## intermetallic FeCoAl2 in P4/mmm, No. 123
r2SCAN results
volume magnetization μ0M: 0.21 T
Fermi-level spin polarization: -56 %

## intermetallic Cr2NiIr9 in P4/mmm, No. 123
r2SCAN results
volume magnetization μ0M: 0.11 T
Fermi-level spin polarization: 18 %

## cesium sodium plutonium bromide Cs3NaPu2Br9 in P-3m1, No. 164
r2SCAN+U results
volume magnetization μ0M: 0.22 T
Fermi-level spin polarization: 100 %

## intermetallic Ti3Ta in Pmm2, No. 25
r2SCAN results
volume magnetization μ0M: 0.045 T
Fermi-level spin polarization: 2 %

## rubidium uranium molybdenum oxide RbUMoO6 in Imma, No. 74
r2SCAN+U results
volume magnetization μ0M: 0.076 T

## strontium rhodium titanium oxide Sr8Rh3TiO16 in I-42m, No. 121
r2SCAN results
volume magnetization μ0M: 0.091 T
Fermi-level spin polarization: -100 %

## intermetallic ScHfZr2 in R3m, No. 160
r2SCAN results
volume magnetization μ0M: 0.079 T
Fermi-level spin polarization: 3 %

## Sr12MgAg6 in Im-3
r2SCAN results
volume magnetization μ0M: 0.003 T
Fermi-level spin polarization: 6 %

## lithium lead uranium chloride LiPbUCl6 in P-31c, No. 163
r2SCAN+U results
volume magnetization μ0M: 0.14 T

## lanthanum gallium phosphide La4Ga2P in C2/m, No. 12
r2SCAN results
volume magnetization μ0M: 0.080 T
Fermi-level spin polarization: 28 %

## Ca5Co3Si4O16 in P-1, No. 2
r2SCAN+U results
volume magnetization μ0M: 0.30 T

## intermetallic V6CoRu5 in Immm, No. 71
r2SCAN results
volume magnetization μ0M: 0.43 T
Fermi-level spin polarization: 70 %

## potassium plutonium tin selenide K3Pu3SnSe8 in R-3m, No. 166
r2SCAN+rVV10 results
volume magnetization μ0M: 0.36 T
Fermi-level spin polarization: 85 %

## intermetallic MnPd4Zn3 in Pmmm, No. 47
r2SCAN results
volume magnetization μ0M: 0.48 T
Fermi-level spin polarization: -20 %

## Ca2FeRhSn4 in Amm2
r2SCAN results
volume magnetization μ0M: 0.15 T
Fermi-level spin polarization: 2 %

## Yb(NH2)2 in I41/amd
r2SCAN results
volume magnetization μ0M: 0.018 T
Fermi-level spin polarization: -89 %

## sodium calcium osmium oxide NaCa2OsO6 in P21/c, No. 14
r2SCAN results
volume magnetization μ0M: 0.094 T
Fermi-level spin polarization: 100 %

## double perovskite La2CoFeO6 in R-3, No. 148
r2SCAN+U results
volume magnetization μ0M: 0.50 T

## SrCaFeSnO6 in F-43m, No. 216
r2SCAN+U results
volume magnetization μ0M: 0.38 T
Fermi-level spin polarization: 100 %

## strontium bismuth iron oxide SrBi4Fe5O15 in P1, No. 1
r2SCAN+U results
volume magnetization μ0M: 0.14 T

## Np(BH4)4 in P42/nmc, No. 137
r2SCAN+rVV10 results
volume magnetization μ0M: 0.17 T

## neptunium tantalum oxide NpTa3O10 in Fddd, No. 70
r2SCAN+U results
volume magnetization μ0M: 0.12 T

## Tl3Cr2VSe6 in C2/m
r2SCAN results
volume magnetization μ0M: 0.33 T
Fermi-level spin polarization: 84 %

## lanthanum nickel rhodium silicide La2NiRhSi4 in Amm2, No. 38
r2SCAN results
volume magnetization μ0M: 0.072 T
Fermi-level spin polarization: -1 %